Simulation summary

compound, space group, system, method, mean outward shift of the defect site's first shell of neighbours [Å], largest shift of a host atom [Å]
Mg4Zn4S5Se3, P3m1, "neutral Zn vacancy (site 1 of 4), 48-atom cell", r²SCAN, 0.116, 0.193
Mg3Cd3STe5, P3m1, "neutral Cd vacancy (next to 3 S and 1 Te), 48-atom cell", r²SCAN, 0.127, 0.137
La3YNi8, Cm, "neutral point defect V_La (next to 1 La, 12 Ni and 3 Y), 36-atom cell", r²SCAN, -0.110, 0.747
LiSnAs, R-3m, "neutral point defect Sn_As, 24-atom cell", r²SCAN, 0.086, 0.157
Sc6ZrS8, Fm-3m, "neutral point defect Zr_S (5-fold site), 30-atom cell", r²SCAN, 0.060, 0.067
VRu4Ge3, I4/mmm, "neutral point defect Vac_Ru, 32-atom cell", r²SCAN, -0.098, 0.262
Sc3In3Al2N8, P3m1, "neutral Sc vacancy, 32-atom cell", r²SCAN, 0.247, 0.294
CuInHf2O6, R3, "neutral point defect V_In, 40-atom cell", r²SCAN+D3(BJ), 0.136, 0.999
Mg2CdZn5O8, P3m1, "neutral Zn vacancy (site 1 of 5), 64-atom cell", r²SCAN, 0.186, 0.231
Ti3TaC2, P6_3/mmc, "neutral point defect Ti_Ta, 48-atom cell", r²SCAN, -0.004, 0.051
HfNbMnCo, F-43m, "neutral point defect V_Hf, 32-atom cell", GGA-PBEsol, -0.015, 0.104
Si4Ge3Sn, Amm2, "neutral point defect Si_Sn, 32-atom cell", r²SCAN, -0.166, 0.178
MgZnO2, P-4m2, "neutral Mg-on-Zn antisite, 32-atom cell", r²SCAN, -0.011, 0.020
La3Zn8In3, C2/m, "neutral point defect La_In (8-fold site), 28-atom cell", r²SCAN, 0.105, 0.235
Ga3Al5Sb8, R3m, "neutral point defect V_Ga (site 3 of 3), 48-atom cell", r²SCAN, -0.250, 0.263
Pt5SSe9, P3m1, "neutral point defect V_Se (site 2 of 9), 60-atom cell", r²SCAN+D3(BJ), 0.053, 0.112
Li9NS3, Pm-3m, "neutral point defect N_S, 52-atom cell", HSE06, -0.096, 0.256
TaNb7N4, P3m1, "neutral point defect Nb_Ta, 48-atom cell", r²SCAN, 0.036, 0.037
MnCo2Al4, R-3m, "neutral Al vacancy (10-fold site), 42-atom cell", GGA-PBEsol, -0.099, 0.166
Hf6NbC7, R-3m, "neutral point defect V_C (site 1 of 4), 42-atom cell", r²SCAN, 0.138, 0.188
BeCdZn2S4, Cm, "neutral point defect V_S (site 6 of 8), 32-atom cell", r²SCAN, -0.232, 0.852
TiNb4TaC6, P1, "neutral C vacancy (next to 4 Nb and 2 Ti), 36-atom cell", r²SCAN, 0.132, 0.150
NaAg3HfS4, P-43m, "neutral Ag vacancy, 36-atom cell", r²SCAN, -0.015, 0.093
Ga7AlN5As3, Cm, "neutral point defect Ga_As (site 1 of 3), 32-atom cell", r²SCAN, -0.045, 0.156